| Formula | Space group | System | Theory | Remark | ΔEf [eV] |
|---|---|---|---|---|---|
| tetragonal MgZn2Se3 | I-4m2 | neutral V_Mg defect, 30-site supercell, all Δμ = 0 relative to the elemental phases | HSE06 hybrid DFT | doubtful: it includes the strain energy of another functional's geometry | 5.44 |
| orthorhombic Hf2ZrRhAu2Al3 | Amm2 | neutral H_i defect, 36-site supercell, all Δμ = 0 relative to the elemental phases | HSE06 hybrid DFT | doubtful: it includes the strain energy of another functional's geometry | 0.07 |